Simulation summary

compound & symmetry & theory & result \\
\hline
Gd$_{2}$PdSi$_{3}$ & P6/mmm & r²SCAN & ε′(633 nm) 7.7; imaginary dielectric function ε$_{2}$(633 nm) 21 \\
TlTiVO6 & P42nm & r²SCAN & energy above hull (E$_{hull}$) 132 meV atom⁻¹; crystal binding energy relative to isolated atoms 5.34 eV per atom; density ρ 6.52 g/cm^3; heat of formation with spin-orbit effects included -2.169 eV per atom \\